Calculated properties

formula; space group; case; method; remark; result
ordered LaCuSb0.5P0.5; P-6m2, hexagonal; on the lattice of La2Pt2SbP; HSE06; -; theoretical band gap E_g 0.00 eV
Pt2NiGa; P4/mmm, tetragonal; -; HSE06; doubtful: the run may have ended in a false, metastable or unconverged electronic or spin state; lowest optical phonon frequency at Γ (imaginary shown as negative) 87.38 cm^-1
TlInSeCl6; I-4, tetragonal; -2.4% uniaxial strain along [001]; r²SCAN; -; "energy difference ΔE with respect to the unstrained lattice 0.895 meV/atom; uniaxial tensile stress (negative in compression) -0.431 GPa"
ordered Cd0.5Hg0.5Se0.5Te0.5; Pm, monoclinic; -; MACE-MPA-0 (machine-learned potential); -; "VRH shear modulus G 13.29 GPa; polycrystalline Young's modulus (Hill) 35.48 GPa; Poisson's ratio (Voigt–Reuss–Hill average) 0.335; polycrystalline longitudinal sound velocity 2.895 km/s; v_t (polycrystal) 1.441 km/s; θ_D from the mean sound velocity 149.0 K"